[r²SCAN] tetragonal TaPd2Ag (space group P4/mmm): permittivity at 633 nm (ε1) = -6.7, permittivity at 633 nm (ε2) = 15
[r²SCAN] tetragonal YPtCuAl2 (space group I4mm): nearest neighbours (Cu–Al) = 2.48 Å, nearest neighbours (Pt–Al) = 2.51 Å, nearest neighbours (Y–Cu) = 3.09 Å
[r²SCAN+rVV10] triclinic C26H20N6 (space group P-1): energy above hull = 281 meV/atom, cohesive energy = 5.21 eV/atom, density = 1.39 g/cm³
[r²SCAN] cubic Fe2RhGa (space group F-43m): permittivity at 633 nm (ε1) = -7.2, permittivity at 633 nm (ε2) = 25